Calculated properties

diamond cubic Si (space group No. 227), substitutional Zn dopant complexed with a substitutional S dopant (Zn_Si–S_Si), charge +1, spin 1/2, about Cs symmetry, nucleus: Si with 4 Si at 2.35 to 2.36 Å, 3.81 Å from the atom with the most spin, mean of 2 alike, the lower in isotropic coupling's size of 2 such
functional: PBEsol on HSE06 geometries
remark: probably depends on the cell's size; the isotropic part lacks core polarization
²⁹Si isotropic hyperfine coupling constant: -3.19 MHz
b(²⁹Si) (A∥ = a + 2b): -1.93 MHz

4H-CSi (space group No. 186), interstitial Ir atom (Ir_i), 4H polytype, charge 0, spin 1/2, about C1 symmetry, nucleus: Si with 4 C at 1.77 to 1.89 Å, 1.77 Å from the atom with the most spin
functional: DD-PBE0 on HSE06 geometries
remark: the isotropic part lacks core polarization
²⁹Si isotropic hyperfine coupling constant: -23.9 MHz
b(²⁹Si) (A∥ = a + 2b): -2.83 MHz